Calculated properties

- decomposition of adsorbed Ru(CH$_2$CHCHCH$_2$)(CO)$_2$ to adsorbed Ru(CH$_2$CHCHCH$_2$)(CO) and adsorbed CO on the Ru(0001) surface: harmonic transition-state theory on rev-vdW-DF2 (remark: this method missed its lab check on barriers) lg(k$_{fwd}$/s⁻¹) at 200 °C 8.6, lg(k$_{fwd}$/s⁻¹) at 300 °C 9.4, lg(k$_{fwd}$/s⁻¹) at 400 °C 9.9, log10 of the reverse rate constant in s⁻¹ at 300 °C, per site at unit coverages 5.3
- *CH$_3$C + *O → *CH$_2$C + *OH on Ir(211): harmonic transition-state theory on RPBE//rev-vdW-DF2 log10(k$_f$/s⁻¹) at 200 °C, per site at unit coverages -3.8, log10(k$_f$/s⁻¹) at 300 °C, per site at unit coverages -1.0, log10(k$_f$/s⁻¹) at 400 °C, per site at unit coverages 1.0, log10 of the reverse rate constant in s⁻¹ at 300 °C, per site at unit coverages 1.4
- the reaction Al(N(CH3)2)2I* → Al(N(CH3)2)2* + I* on Al-terminated θ-CuAl2(001): harmonic transition-state theory on rev-vdW-DF2 (remark: this method missed its lab check on barriers) lg(k$_{fwd}$/s⁻¹) at 200 °C 5.5, lg(k$_{fwd}$/s⁻¹) at 300 °C 6.7, lg(k$_{fwd}$/s⁻¹) at 400 °C 7.6, log10 of the reverse rate constant in s⁻¹ at 300 °C, per site at unit coverages 8.5, log10 γ at 300 °C, γ = reaction probability per gas-surface collision 0.0
- dissociation of cyclo[CH$_2$CH$_2$CH$_2$CH$_2$CHCH]* into cyclo[CH$_2$CH$_2$CH$_2$CHCHCH]* and H* on the Si-terminated (112) surface of tetragonal WSi$_2$: harmonic transition-state theory on optB88-vdW//rev-vdW-DF2 (remark: the same calculation in rev-vdW-DF2 missed its lab check on barriers) lg(k$_{fwd}$/s⁻¹) at 200 °C 8.1, lg(k$_{fwd}$/s⁻¹) at 300 °C 9.1, lg(k$_{fwd}$/s⁻¹) at 400 °C 9.7, log10 of the reverse rate constant in s⁻¹ at 300 °C, per site at unit coverages 5.4, log10 γ at 300 °C, γ = reaction probability per gas-surface collision 0.0
- CH$_2$CCC(ads) → CH$_2$C(ads) + C2(ads) on mixed-terminated (Ni/Si) NiSi(111): harmonic transition-state theory on r2SCAN+rVV10//rev-vdW-DF2 (remark: the same calculation in rev-vdW-DF2 missed its lab check on barriers; the surface itself rearranges; the barrier may be far too high, as the path may not begin at the reactant's lowest pose) lg(k$_{fwd}$/s⁻¹) at 200 °C -9.1, lg(k$_{fwd}$/s⁻¹) at 300 °C -5.0, lg(k$_{fwd}$/s⁻¹) at 400 °C -2.1, log10 of the reverse rate constant in s⁻¹ at 300 °C, per site at unit coverages -1.2
- surface dissociation step CNH* + * → CN* + H* on Al/Rh-terminated RhAl(110): harmonic transition-state theory on rev-vdW-DF2 (remark: this method missed its lab check on barriers) lg(k$_{fwd}$/s⁻¹) at 200 °C 4.0, lg(k$_{fwd}$/s⁻¹) at 300 °C 5.5, lg(k$_{fwd}$/s⁻¹) at 400 °C 6.6, log10 of the reverse rate constant in s⁻¹ at 300 °C, per site at unit coverages 4.6
- AlHF$_2$(a) → AlF$_2$(a) + H(a) on the W(110) facet: harmonic transition-state theory on r2SCAN+rVV10//rev-vdW-DF2 (remark: the same calculation in rev-vdW-DF2 missed its lab check on barriers) lg(k$_{fwd}$/s⁻¹) at 200 °C 13.0, lg(k$_{fwd}$/s⁻¹) at 300 °C 13.1, lg(k$_{fwd}$/s⁻¹) at 400 °C 13.1, log10 of the reverse rate constant in s⁻¹ at 300 °C, per site at unit coverages 11.8, log10 γ at 300 °C, γ = reaction probability per gas-surface collision 0.0
- reaction Si(CH3)3(N(CH3)2)* → Si(CH3)2(N(CH3)2)* + CH3* on Mo(110): harmonic transition-state theory on RPBE//rev-vdW-DF2 (remark: the reactant is unbound in this method, so this means little) lg(k$_{fwd}$/s⁻¹) at 200 °C 3.2, lg(k$_{fwd}$/s⁻¹) at 300 °C 4.6, lg(k$_{fwd}$/s⁻¹) at 400 °C 5.6
- the reaction Ir(PF3)3* → Ir(PF3)2* + PF3* on Al/Ir-terminated IrAl(110): harmonic transition-state theory on optB88-vdW//rev-vdW-DF2 (remark: the same calculation in rev-vdW-DF2 missed its lab check on barriers; a lower path, on which other bonds change too, may exist) lg(k$_{fwd}$/s⁻¹) at 200 °C 7.3, lg(k$_{fwd}$/s⁻¹) at 300 °C 8.4, lg(k$_{fwd}$/s⁻¹) at 400 °C 9.3, log10 of the reverse rate constant in s⁻¹ at 300 °C, per site at unit coverages 0.2
- CH$_2$NH$_2$(ads) → CH$_2$(ads) + NH$_2$(ads) on mixed-terminated (N/Ti) TiN(100): harmonic transition-state theory on rev-vdW-DF2 (remark: this method missed its lab check on barriers) lg(k$_{fwd}$/s⁻¹) at 200 °C -1.2, lg(k$_{fwd}$/s⁻¹) at 300 °C 1.5, lg(k$_{fwd}$/s⁻¹) at 400 °C 3.4, log10 of the reverse rate constant in s⁻¹ at 300 °C, per site at unit coverages 6.2
- acetylacetonate-loss step Al(C5H7O2)Cl2* → AlCl2* + C5H7O2* on Al3Sc(111) (mixed Al/Sc termination), acac: acetylacetonate: harmonic transition-state theory on r2SCAN+rVV10//rev-vdW-DF2 (remark: the same calculation in rev-vdW-DF2 missed its lab check on barriers) lg(k$_{fwd}$/s⁻¹) at 200 °C 5.7, lg(k$_{fwd}$/s⁻¹) at 300 °C 7.2, lg(k$_{fwd}$/s⁻¹) at 400 °C 8.2, log10 of the reverse rate constant in s⁻¹ at 300 °C, per site at unit coverages 9.4, log10 γ at 300 °C, γ = reaction probability per gas-surface collision 0.0
- the reaction NO* → N* + O* on Ni(111): harmonic transition-state theory on rev-vdW-DF2 (remark: this method missed its lab check on barriers) lg(k$_{fwd}$/s⁻¹) at 200 °C -0.9, lg(k$_{fwd}$/s⁻¹) at 300 °C 1.5, lg(k$_{fwd}$/s⁻¹) at 400 °C 3.2, log10 of the reverse rate constant in s⁻¹ at 300 °C, per site at unit coverages -6.9